formula & space group & system & method & remark & result \\
\hline
epsilon-FeSi & - & Zr_Fe defect, 1-in-32 replacement & GGA-PBEsol & doubtful & substitution energy 1.81 eV \\
AgK2Sb & Cmcm & - & HSE & - & calculated widest gap near the Fermi level 1.680 eV; calculated gap between filled and empty levels 1.680 eV \\
Al4Nb2La (100) & I4/mmm & 3.5 Å thick film & SG4 & doubtful: it includes the strain energy of another functional's geometry & surface energy 1.95 J/m² \\
InGa5AsSb5 & P3m1 & neutral Sb-on-Ga antisite (site 5 of 5), 36-atom cell, from the pure elements & optB88-vdW & doubtful: it includes the strain energy of another functional's geometry & defect formation energy 1.91 eV \\